Within ωB97M-V//ωB97X-D3(BJ), the gas-phase reaction MgCl(OH)⁻ → Mg(OH)⁻ + Cl (remark: not checked against measurements) is found to have a dissociation energy at 0 K of 4.25 eV.
the gas-phase reaction InF3(PH3) → InF3 + PH3 was studied in r2SCAN-D4//PBE0-D3(BJ) (remark: this method missed its lab check), where its bond dissociation enthalpy at 298 K equals 85.3 kJ/mol.
rutile TiO2 with 2 Al for Ti and 1 O vacancy in 8 formula units (lowest arrangement found, (110) film at +1% biaxial strain, space group Cm, the ideal rutile cell's axes a ≤ b) was studied in PBEsol on r2SCAN+rVV10 geometries (remark: not checked against measurements), where its mean Born effective charge of O along a equals -2.56 e, its mean Born effective charge of O along b equals -2.56 e and its mean Born effective charge of O along c equals -3.02 e.
decomposition of adsorbed CHCHCHCHCH to adsorbed CHCHCH and adsorbed C₂H₂ on Ni/Si-terminated NiSi(111) was studied in harmonic transition-state theory on RPBE//rev-vdW-DF2, where its log10 of the forward rate constant in s⁻¹ (200 °C) equals 4.0, its log10 of the forward rate constant in s⁻¹ (300 °C) equals 5.7, its log10 of the forward rate constant in s⁻¹ (400 °C) equals 6.8 and its log10 of the backward rate constant in s⁻¹ (300 °C, per site at unit coverages) equals -1.7.
Within ωB97X-D3(BJ), gaseous SF4⁺ (doublet, cation of: sulfur tetrafluoride) is found to have a zero-point energy of 0.347 eV, a lowest harmonic wavenumber of 267 cm-1 and a highest harmonic wavenumber of 1043 cm-1.
[MoCl₂(OH)₃(H₂O)]- in aqueous media (distorted octahedral, triplet) was studied in B3LYP-D4/C-PCM with no outer waters, where its highest harmonic wavenumber equals 3826 cm-1.
Within r2SCAN meta-GGA, a vacancy of Si in HfSiO4 [I41/amd] (net spin 2 μB at charge 0 and 1 μB at charge -1) (remark: the same atoms are lower as another defect; such energies were too low in their lab check) is found to have a vertical emission energy if radiative (electron capture at charge 0) of 2.85 eV, a vertical photoionization energy (electron release from charge -1) of 5.47 eV, a vertical emission energy if radiative (hole capture at charge -1) of 0.52 eV and a vertical photoionization energy (hole release from charge 0) of 3.14 eV.
Within r2SCAN meta-GGA, an O atom (neighbours Ga at 1.85 Å (which has 4 O), Ga at 1.89 Å (3 O), Ga at 1.96 Å (6 O); 3.03 Å from the defect) at an O vacancy (charge +1; the missing O was bonded to 3 Ga; nearest metals Ga at 1.6 Å, Ga at 1.8 Å, Ga at 2.1 Å, Ga at 3.2 Å and Ga at 3.9 Å) in amorphous InGaO_x (In/Ga = 1/5) (remark: not checked against measurements; a learned potential made the glass; this form is never the stable one in HSE06) is found to have an isotropic ¹⁷O hyperfine coupling of -41.7 MHz, a principal ¹⁷O hyperfine value (smallest in size) of -28.3 MHz, a principal ¹⁷O hyperfine value (middle in size) of -28.8 MHz and a principal ¹⁷O hyperfine value (largest in size) of -67.8 MHz.